At the GGA-PBE level, AgAuSn [I4/mmm] shows a density of states within about 0.2 eV of the Fermi energy of 0.348 states/eV per atom.
According to GGA-PBEsol, SnSi2Ge3 [P3m1] (-0.5% uniaxial strain along [1-100]) has a density of states within about 0.2 eV of the Fermi energy of 0.024 states/eV per atom, a strain energy per atom of 0.209 meV/atom and an applied uniaxial stress (σ > 0 for tension) of -0.535 GPa.
According to PBE+D3(BJ), trigonal gold bismuth selenide (AuBiSe2) [P3m1] has a density of states within about 0.2 eV of the Fermi energy of 0.257 states/eV per atom and a Fermi-surface average of vF of 4.385 10⁵ m/s.
At the GGA-PBEsol level, L12 GaPt3 ([111] axis strained uniaxially by +0.75%) shows a density of states within about 0.2 eV of the Fermi energy of 0.629 states/eV per atom, a Fermi-surface average of vF of 3.526 10⁵ m/s, a strain energy per atom of 0.745 meV/atom and an applied uniaxial stress (σ > 0 for tension) of 2.179 GPa.
At the GGA-PBE level, hexagonal molybdenum monocarbide [P6_3/mmc] (keeping the MoN lattice) shows a density of states within about 0.2 eV of the Fermi energy of 0.368 states/eV per atom and a Fermi-surface average of vF of 3.914 10⁵ m/s.
According to GGA-PBE, trigonal diniobium carbide [P-3m1] has a density of states within about 0.2 eV of the Fermi energy of 0.459 states/eV per atom.
According to GGA-PBE, L12 SnPt3 has a density of states within about 0.2 eV of the Fermi energy of 0.291 states/eV per atom and a Fermi-surface average of vF of 3.128 10⁵ m/s.
According to GGA-PBEsol, orthorhombic CuCaOS [Pmmm] (external pressure of 5 GPa) (remark: doubtful) has a density of states within about 0.2 eV of the Fermi energy of 0.226 states/eV per atom.